With r²SCAN, we obtain for monoclinic Fe3Li3Te2O12 [No. 3] a net moment of 0.2 μB/atom.